[r2SCAN+U and HSE06] monoclinic AgFe(SO4)2 [C2/m]: frequency of the strongest IR mode = 986 cm⁻¹, absolute infrared intensity of the most intense band = 3346 km/mol, IR intensity summed over all modes = 10681 km/mol, frequency of the highest polar LO mode = 1277 cm⁻¹
[r2SCAN+U and HSE06] kröhnkite-type Na2Mn(SO4)2·2H2O: frequency of the strongest IR mode = 3304 cm⁻¹, absolute infrared intensity of the most intense band = 4327 km/mol, IR intensity summed over all modes = 15997 km/mol, frequency of the highest polar LO mode = 3403 cm⁻¹
[r2SCAN+U and PBEsol+U] orthorhombic CaNi2Fe(PO4)3 [Imma]: frequency of the strongest IR mode = 878 cm⁻¹, absolute infrared intensity of the most intense band = 2150 km/mol, IR intensity summed over all modes = 14316 km/mol, frequency of the highest polar LO mode = 1168 cm⁻¹
[r²SCAN] rhombohedral Ca2LaBiO6 [R-3]: frequency of the strongest IR mode = 340 cm⁻¹, absolute infrared intensity of the most intense band = 2757 km/mol, IR intensity summed over all modes = 8062 km/mol, frequency of the highest polar LO mode = 620 cm⁻¹
[r²SCAN] antifluorite diberyllium carbide: frequency of the strongest IR mode = 642 cm⁻¹, absolute infrared intensity of the most intense band = 3922 km/mol, IR intensity summed over all modes = 3922 km/mol, frequency of the highest polar LO mode = 954 cm⁻¹
[r2SCAN+U and HSE06] tetragonal NiCoMnF6 [P4_2nm]: frequency of the strongest IR mode = 408 cm⁻¹, absolute infrared intensity of the most intense band = 980 km/mol, IR intensity summed over all modes = 2064 km/mol, frequency of the highest polar LO mode = 530 cm⁻¹
[r²SCAN] ZnSiAsP [I212121]: frequency of the strongest IR mode = 450 cm⁻¹, absolute infrared intensity of the most intense band = 253 km/mol, IR intensity summed over all modes = 1072 km/mol, frequency of the highest polar LO mode = 480 cm⁻¹
[r2SCAN+rVV10 and r2SCAN] SnPO3F [P21/c]: frequency of the strongest IR mode = 1077 cm⁻¹, absolute infrared intensity of the most intense band = 1271 km/mol, IR intensity summed over all modes = 4300 km/mol, frequency of the highest polar LO mode = 1211 cm⁻¹
[r2SCAN+rVV10 and r2SCAN] monoclinic InGaBr4 [P2/c]: frequency of the strongest IR mode = 259 cm⁻¹, absolute infrared intensity of the most intense band = 164 km/mol, IR intensity summed over all modes = 605 km/mol, frequency of the highest polar LO mode = 290 cm⁻¹
[r2SCAN+U and HSE06] monoclinic Cd2Mn3O8 [C2/m]: frequency of the strongest IR mode = 421 cm⁻¹, absolute infrared intensity of the most intense band = 2174 km/mol, IR intensity summed over all modes = 11122 km/mol, frequency of the highest polar LO mode = 718 cm⁻¹
[r²SCAN] tetragonal CaTiN2 [P4/nmm]: frequency of the strongest IR mode = 478 cm⁻¹, absolute infrared intensity of the most intense band = 4755 km/mol, IR intensity summed over all modes = 7666 km/mol, frequency of the highest polar LO mode = 877 cm⁻¹
[r2SCAN+rVV10 and r2SCAN] cubic PbTe2 [Pa-3]: frequency of the strongest IR mode = 81 cm⁻¹, absolute infrared intensity of the most intense band = 322 km/mol, IR intensity summed over all modes = 462 km/mol, frequency of the highest polar LO mode = 106 cm⁻¹
[r²SCAN] monoclinic CdSbS2Br [C2/m]: frequency of the strongest IR mode = 116 cm⁻¹, absolute infrared intensity of the most intense band = 1018 km/mol, IR intensity summed over all modes = 2102 km/mol, frequency of the highest polar LO mode = 336 cm⁻¹
[r2SCAN+rVV10 and r2SCAN] tetragonal silver mercuric iodide [P-42m]: frequency of the strongest IR mode = 105 cm⁻¹, absolute infrared intensity of the most intense band = 148 km/mol, IR intensity summed over all modes = 351 km/mol, frequency of the highest polar LO mode = 129 cm⁻¹
[r2SCAN+rVV10 and r2SCAN] orthorhombic Ba4P3 [Pbam]: frequency of the strongest IR mode = 145 cm⁻¹, absolute infrared intensity of the most intense band = 592 km/mol, IR intensity summed over all modes = 3565 km/mol, frequency of the highest polar LO mode = 268 cm⁻¹
[r²SCAN] monoclinic BaSnO2 [P2_1/c]: frequency of the strongest IR mode = 495 cm⁻¹, absolute infrared intensity of the most intense band = 653 km/mol, IR intensity summed over all modes = 3000 km/mol, frequency of the highest polar LO mode = 619 cm⁻¹
[r²SCAN] tetragonal strontium hafnium oxide [P4/mbm]: frequency of the strongest IR mode = 541 cm⁻¹, absolute infrared intensity of the most intense band = 1311 km/mol, IR intensity summed over all modes = 5618 km/mol, frequency of the highest polar LO mode = 733 cm⁻¹
[r2SCAN and HSE06] spinel CoRh2S4: frequency of the strongest IR mode = 329 cm⁻¹, absolute infrared intensity of the most intense band = 750 km/mol, IR intensity summed over all modes = 1086 km/mol, frequency of the highest polar LO mode = 353 cm⁻¹
[r²SCAN] trigonal Y3Ga5SiO14 [P3]: frequency of the strongest IR mode = 883 cm⁻¹, absolute infrared intensity of the most intense band = 1326 km/mol, IR intensity summed over all modes = 16102 km/mol, frequency of the highest polar LO mode = 969 cm⁻¹
[r2SCAN and HSE06] CuMgO2 [P21/m]: frequency of the strongest IR mode = 478 cm⁻¹, absolute infrared intensity of the most intense band = 846 km/mol, IR intensity summed over all modes = 2407 km/mol, frequency of the highest polar LO mode = 717 cm⁻¹
[r2SCAN+U and HSE06] Li2VF6 [P42/mnm]: frequency of the strongest IR mode = 557 cm⁻¹, absolute infrared intensity of the most intense band = 1127 km/mol, IR intensity summed over all modes = 3734 km/mol, frequency of the highest polar LO mode = 724 cm⁻¹
[r2SCAN and HSE06] SrRhTeO6 [P-31c]: frequency of the strongest IR mode = 473 cm⁻¹, absolute infrared intensity of the most intense band = 2946 km/mol, IR intensity summed over all modes = 5374 km/mol, frequency of the highest polar LO mode = 695 cm⁻¹
[r2SCAN+rVV10 and r2SCAN] tetragonal AgAl5Se8 [P-42m]: frequency of the strongest IR mode = 362 cm⁻¹, absolute infrared intensity of the most intense band = 1809 km/mol, IR intensity summed over all modes = 4416 km/mol, frequency of the highest polar LO mode = 430 cm⁻¹
[r2SCAN+U and HSE06] triclinic calcium manganese diphosphate [P-1]: frequency of the strongest IR mode = 1131 cm⁻¹, absolute infrared intensity of the most intense band = 1263 km/mol, IR intensity summed over all modes = 7454 km/mol, frequency of the highest polar LO mode = 1234 cm⁻¹
[r²SCAN] monoclinic YCuSnS3 [P2_1/m]: frequency of the strongest IR mode = 210 cm⁻¹, absolute infrared intensity of the most intense band = 773 km/mol, IR intensity summed over all modes = 2948 km/mol, frequency of the highest polar LO mode = 321 cm⁻¹
[r2SCAN+U and HSE06] Ba2Cu2NiF12 [P-1]: frequency of the strongest IR mode = 452 cm⁻¹, absolute infrared intensity of the most intense band = 458 km/mol, IR intensity summed over all modes = 3721 km/mol, frequency of the highest polar LO mode = 574 cm⁻¹
[r²SCAN] orthorhombic dipotassium hydrogen cyanurate [Cmcm]: frequency of the strongest IR mode = 1454 cm⁻¹, absolute infrared intensity of the most intense band = 2169 km/mol, IR intensity summed over all modes = 9164 km/mol, frequency of the highest polar LO mode = 3386 cm⁻¹
[r2SCAN+rVV10 and HSE06] orthorhombic Mg2MnSe3 [Imm2]: frequency of the strongest IR mode = 283 cm⁻¹, absolute infrared intensity of the most intense band = 386 km/mol, IR intensity summed over all modes = 1469 km/mol, frequency of the highest polar LO mode = 335 cm⁻¹
[r²SCAN] BaNb2O3(PO4)2 [R-3c]: frequency of the strongest IR mode = 946 cm⁻¹, absolute infrared intensity of the most intense band = 5231 km/mol, IR intensity summed over all modes = 24799 km/mol, frequency of the highest polar LO mode = 1191 cm⁻¹
[r²SCAN] orthorhombic strontium bismuth niobium oxide [Cmc2_1]: frequency of the strongest IR mode = 207 cm⁻¹, absolute infrared intensity of the most intense band = 3382 km/mol, IR intensity summed over all modes = 23432 km/mol, frequency of the highest polar LO mode = 885 cm⁻¹
[r²SCAN] monoclinic yttrium orthoniobate [P2/c]: frequency of the strongest IR mode = 659 cm⁻¹, absolute infrared intensity of the most intense band = 1382 km/mol, IR intensity summed over all modes = 6682 km/mol, frequency of the highest polar LO mode = 842 cm⁻¹
[r2SCAN+rVV10 and r2SCAN] tetragonal Mg2CdZn2Te5 [I-4m2]: frequency of the strongest IR mode = 245 cm⁻¹, absolute infrared intensity of the most intense band = 585 km/mol, IR intensity summed over all modes = 1930 km/mol, frequency of the highest polar LO mode = 302 cm⁻¹